{"compound": "Ba2Zr6O13", "space_group": "C2/m", "system": "neutral Li interstitial, 42-atom cell", "method": "vdW-DF2", "mean density of states in a window of roughly ±0.4 eV centred on E_F [states/eV per atom]": 0.243}
{"compound": "Cu2GeSeS2", "space_group": "Cc", "method": "DFT (r2SCAN)", "average distance between Se and its 4 nearest neighbours [Å]": 2.393, "average distance between S and its 4 nearest neighbours [Å]": 2.292}